{"compound": "Zn2RhLa5", "space_group": "#55", "method": "DFT (r2SCAN)", "states at the Fermi level [per eV per atom]": 1.00}
{"compound": "Sb2Br9", "space_group": "#164", "system": "121Sb Mössbauer spectrum", "method": "r2SCAN+rVV10", "isomer shift against InSb (Sb) [mm/s]": 0.01, "quadrupole coupling (Sb) [mm/s]": 0.06, "field gradient Vzz (Sb) [×10²¹ V/m²]": -0.144, "field gradient's asymmetry (Sb)": 0.00}
{"compound": "Ga2Ba3Te6", "space_group": "#15", "method": "r2SCAN+rVV10", "formation energy [eV/atom]": -1.32}
{"compound": "Ir2HfSi", "space_group": "Cmcm", "method": "DFT (r2SCAN)", "electrons per atom (filled shells, Ir 5d)": 8.0, "band centre from the Fermi level (filled shells, Ir 5d) [eV]": -3.29, "electrons per atom (filled shells, Hf 5d)": 3.1, "band centre from the Fermi level (filled shells, Hf 5d) [eV]": -2.98, "electrons per atom (filled shells, Si 3p)": 2.8, "band centre from the Fermi level (filled shells, Si 3p) [eV]": -4.99}
{"compound": "β-Sn2P2O7", "space_group": "P-1", "method": "DFT (r2SCAN)", "elastic constant (C44) [GPa]": 7.5, "elastic constant (C55) [GPa]": 20.4, "elastic constant (C66) [GPa]": 24.5, "elastic constant (C14) [GPa]": 0.9, "elastic constant (C15) [GPa]": -8.0, "elastic constant (C16) [GPa]": -5.5}
{"compound": "Sn2FeSr3O9", "space_group": "#164", "method": "r2SCAN+U", "electrons per atom (filled shells, Fe 3d)": 5.6, "band centre from the Fermi level (filled shells, Fe 3d) [eV]": -5.92, "electrons per atom (filled shells, Sn 5s)": 0.6, "band centre from the Fermi level (filled shells, Sn 5s) [eV]": -7.29, "electrons per atom (filled shells, Sn 5p)": 0.9, "band centre from the Fermi level (filled shells, Sn 5p) [eV]": -4.46}
{"compound": "Al2AgSc", "space_group": "#62", "method": "DFT (r2SCAN)", "colour CIELAB (L*)": 82, "colour CIELAB (a*)": -2, "colour CIELAB (b*)": 3, "colour CIELAB (C*)": 4}
{"compound": "GaIrFeMn", "space_group": "#216", "method": "DFT (r2SCAN)", "remark": "metallic, and in good metals electrons carry most of the heat", "bulk over shear modulus": 2.42, "longitudinal sound speed [km/s]": 4.70, "transverse sound speed [km/s]": 2.43, "mean sound speed [km/s]": 2.72, "Debye temperature [K]": 341, "minimum lattice thermal conductivity [W/(m K)]": 0.95}